Calculated properties

SrLaNi8B2 [P6/mmm]
functional: r2SCAN
reflectance (450 nm): 51 %
reflectance (550 nm): 60 %
reflectance (633 nm): 57 %
reflectance (650 nm): 56 %

Mg2Ni2Sn [C2/c, monoclinic]
functional: r2SCAN
reflectance (450 nm): 53 %
reflectance (550 nm): 56 %
reflectance (633 nm): 59 %
reflectance (650 nm): 59 %

CaPt2Ge2 [C2/m, monoclinic]
functional: r2SCAN
reflectance (450 nm): 39 %
reflectance (550 nm): 48 %
reflectance (633 nm): 48 %
reflectance (650 nm): 48 %

Ca5Au3 [I4/mcm, tetragonal]
functional: r2SCAN
reflectance (450 nm): 70 %
reflectance (550 nm): 73 %
reflectance (633 nm): 71 %
reflectance (650 nm): 70 %

Sc2Zn2Al [P4/mbm, tetragonal]
functional: r2SCAN
reflectance (450 nm): 54 %
reflectance (550 nm): 57 %
reflectance (633 nm): 55 %
reflectance (650 nm): 56 %

Hf2InN [R3m, rhombohedral]
functional: r2SCAN
reflectance (450 nm): 50 %
reflectance (550 nm): 49 %
reflectance (633 nm): 49 %
reflectance (650 nm): 50 %

YTe2S [Cmcm, orthorhombic]
functional: r2SCAN+rVV10
reflectance (450 nm): 47 %
reflectance (550 nm): 54 %
reflectance (633 nm): 69 %
reflectance (650 nm): 70 %

NbPdGa2 [P4/mmm, tetragonal]
functional: r2SCAN
reflectance (450 nm): 49 %
reflectance (550 nm): 53 %
reflectance (633 nm): 53 %
reflectance (650 nm): 53 %

Ba2Ni3As4 [Fmmm, orthorhombic]
functional: r2SCAN
reflectance (450 nm): 44 %
reflectance (550 nm): 42 %
reflectance (633 nm): 42 %
reflectance (650 nm): 42 %

Cu3FeS8 [R-3, rhombohedral]
functional: r2SCAN
reflectance (450 nm): 30 %
reflectance (550 nm): 26 %
reflectance (633 nm): 30 %
reflectance (650 nm): 31 %

WNi9In2 [P4/mmm, tetragonal]
functional: r2SCAN
reflectance (450 nm): 61 %
reflectance (550 nm): 59 %
reflectance (633 nm): 63 %
reflectance (650 nm): 65 %

Mg2Ni3Sn3 [P6_3/mcm, hexagonal]
functional: r2SCAN
reflectance (450 nm): 55 %
reflectance (550 nm): 62 %
reflectance (633 nm): 64 %
reflectance (650 nm): 63 %

Mg2Pd3 [C2/m, monoclinic]
functional: r2SCAN
reflectance (450 nm): 57 %
reflectance (550 nm): 63 %
reflectance (633 nm): 65 %
reflectance (650 nm): 65 %

Y12Rh6In [Im-3, cubic]
functional: r2SCAN
reflectance (450 nm): 53 %
reflectance (550 nm): 51 %
reflectance (633 nm): 55 %
reflectance (650 nm): 55 %

Ti5TaCo4 [P4/mmm, tetragonal]
functional: r2SCAN
reflectance (450 nm): 54 %
reflectance (550 nm): 50 %
reflectance (633 nm): 50 %
reflectance (650 nm): 49 %

ScFePt6 [P4/mmm, tetragonal]
functional: r2SCAN
reflectance (450 nm): 62 %
reflectance (550 nm): 65 %
reflectance (633 nm): 61 %
reflectance (650 nm): 61 %

RhPt3Zn [Cmcm]
functional: r2SCAN
reflectance (450 nm): 66 %
reflectance (550 nm): 69 %
reflectance (633 nm): 70 %
reflectance (650 nm): 70 %

VHSe [P21/m]
functional: r2SCAN+rVV10
reflectance (450 nm): 42 %
reflectance (550 nm): 40 %
reflectance (633 nm): 34 %
reflectance (650 nm): 33 %

Ca2AcSnN [P4/mmm, tetragonal]
functional: r2SCAN+rVV10
reflectance (450 nm): 38 %
reflectance (550 nm): 36 %
reflectance (633 nm): 35 %
reflectance (650 nm): 35 %

Mg2AgAl [Amm2, orthorhombic]
functional: r2SCAN
reflectance (450 nm): 79 %
reflectance (550 nm): 76 %
reflectance (633 nm): 77 %
reflectance (650 nm): 77 %

HfCo4In [F-43m, cubic]
functional: r2SCAN
reflectance (450 nm): 55 %
reflectance (550 nm): 59 %
reflectance (633 nm): 62 %
reflectance (650 nm): 61 %

Nb4AuInC2 [P-6m2]
functional: r2SCAN
reflectance (450 nm): 52 %
reflectance (550 nm): 47 %
reflectance (633 nm): 56 %
reflectance (650 nm): 56 %

Li2PdPb2 [Fddd, orthorhombic]
functional: r2SCAN
reflectance (450 nm): 47 %
reflectance (550 nm): 44 %
reflectance (633 nm): 55 %
reflectance (650 nm): 58 %

NbRe [Pm-3m, cubic]
functional: r2SCAN
reflectance (450 nm): 53 %
reflectance (550 nm): 57 %
reflectance (633 nm): 61 %
reflectance (650 nm): 63 %